Calculated properties

| Formula | System | Theory | Remark | Bond dissociation energy at 0 K [eV] |
|---|---|---|---|---|
| Ru(CO)$_2$(N$_2$) → Ru(CO)$_2$ + N$_2$ (gas phase) | - | PBE0-D3(BJ)//ωB97X-D3(BJ) | not checked against measurements | 0.91 |
| gas-phase dissociation Se(OH)(OEt) → Se(OH) + OEt | - | ωB97M-V//ωB97X-D3(BJ) | not checked against measurements; a structure keeps a stray imaginary mode | 2.35 |
| gas-phase dissociation Mo(cod)(CO) → Mo(cod) + CO | cod: 1,5-cyclooctadiene | r2SCAN-D4//ωB97X-D3(BJ) | not checked against measurements | 1.68 |
| the gas-phase dissociation In(OH)2 → In(OH) + OH | - | B2GP-PLYP-D3(BJ)//ωB97X-D3(BJ) | not checked against measurements | 1.66 |
| gas-phase dissociation SnMe2F2 → SnMe2F + F | - | CCSD(T)//ωB97X-D3(BJ) | not checked against measurements | 5.28 |
| gas-phase dissociation SiH2Et2 → SiH2Et + C2H5 | - | r2SCAN-D4//ωB97X-D3(BJ) | not checked against measurements | 3.29 |
| cleavage of the RhH–Cl bond in gas-phase RhHCl | - | PBE0-D3(BJ)//ωB97X-D3(BJ) | not checked against measurements | 3.16 |
| gas-phase dissociation SnMe2(NH2)2 → SnMe2(NH2) + NH2 | - | CCSD(T)//ωB97X-D3(BJ) | not checked against measurements | 3.28 |
| cleavage of the Pt(CO)$_2$–Br bond in gas-phase PtBr(CO)$_2$ | - | r2SCAN-D4//ωB97X-D3(BJ) | not checked against measurements | 1.87 |
| cleavage of the ZnF–I bond in gas-phase ZnFI | - | B2GP-PLYP-D3(BJ)//ωB97X-D3(BJ) | not checked against measurements | 3.21 |
| cleavage of the SiCl–Br bond in gas-phase SiClBr | - | B2GP-PLYP-D3(BJ)//ωB97X-D3(BJ) | not checked against measurements | 3.70 |
| cleavage of the LaI$_2$–I bond in gas-phase LaI$_3$ | - | ωB97M-V//ωB97X-D3(BJ) | not checked against measurements | 3.90 |
| gas-phase dissociation TeMe(vinyl) → TeMe + C2H3 | - | r2SCAN-D4//ωB97X-D3(BJ) | not checked against measurements | 2.48 |
| gas-phase dissociation Ru(allyl)Cl(CO)3 → Ru(allyl)(CO)3 + Cl | - | PBE0-D3(BJ)//ωB97X-D3(BJ) | not checked against measurements | 3.42 |
| cleavage of the AlI$_2$–F bond in gas-phase AlFI$_2$ | - | r2SCAN-D4//ωB97X-D3(BJ) | not checked against measurements | 6.31 |
| gas-phase dissociation Ru(dmbd)(CO)3 → Ru(dmbd)(CO)2 + CO | dmbd: 2,3-dimethylbutadiene | B2GP-PLYP-D3(BJ)//ωB97X-D3(BJ) | not checked against measurements | 1.87 |
| the gas-phase dissociation SbCl5 → SbCl4 + Cl | - | r2SCAN-D4//ωB97X-D3(BJ) | not checked against measurements | 2.31 |
| CuS → Cu + S (gas phase) | - | B2GP-PLYP-D3(BJ)//ωB97X-D3(BJ) | not checked against measurements | 2.81 |
| cleavage of the SiH$_3$–I bond in gas-phase SiH$_3$I | - | r2SCAN-D4//ωB97X-D3(BJ) | not checked against measurements | 3.03 |
| WO$_2$(NH$_2$)$_2$ → WO$_2$(NH$_2$) + NH$_2$ (gas phase) | - | PBE0-D3(BJ)//ωB97X-D3(BJ) | not checked against measurements | 4.28 |
| cleavage of the ReF$_2$–O bond in gas-phase ReOF$_2$ | - | CCSD(T)//ωB97X-D3(BJ) | not checked against measurements; some of this molecule's thresholds have a large triples correction | 6.71 |
| the gas-phase dissociation GeCl3(OEt) → GeCl2(OEt) + Cl | - | PBE0-D3(BJ)//ωB97X-D3(BJ) | not checked against measurements | 3.82 |
| SeI → Se + I (gas phase) | - | r2SCAN-D4//ωB97X-D3(BJ) | not checked against measurements | 2.15 |
| cleavage of the SiCl(OH)$_2$–Cl bond in gas-phase SiCl$_2$(OH)$_2$ | - | r2SCAN-D4//ωB97X-D3(BJ) | not checked against measurements | 4.79 |
| the gas-phase dissociation BF(OH)2 → B(OH)2 + F | - | r2SCAN-D4//ωB97X-D3(BJ) | not checked against measurements | 7.04 |
| gas-phase dissociation Nb(OEt)2 → Nb(OEt) + OEt | - | B2GP-PLYP-D3(BJ)//ωB97X-D3(BJ) | not checked against measurements; a structure keeps a stray imaginary mode | 5.35 |
| gas-phase dissociation BF3(SMe2) → BF3 + Me2S | - | CCSD(T)//ωB97X-D3(BJ) | not checked against measurements | 0.37 |
| the gas-phase dissociation Mo(NtBu)Br2 → MoBr2 + NtBu | - | B2GP-PLYP-D3(BJ)//ωB97X-D3(BJ) | not checked against measurements | 5.32 |
| AlH(NiPr$_2$) → AlH + NiPr$_2$ (gas phase) | - | ωB97M-V//ωB97X-D3(BJ) | not checked against measurements | 2.24 |
| gas-phase dissociation GaF3(SMe2) → GaF3 + Me2S | - | B2GP-PLYP-D3(BJ)//ωB97X-D3(BJ) | not checked against measurements | 1.38 |
| reaction AlCl3(NH3)(g) → AlCl2(NH3)(g) + Cl(g) | - | r2SCAN-D4//ωB97X-D3(BJ) | not checked against measurements | 5.25 |
| the gas-phase dissociation Al(CF3)Cl2 → AlCl2 + CF3 | - | r2SCAN-D4//ωB97X-D3(BJ) | not checked against measurements | 2.97 |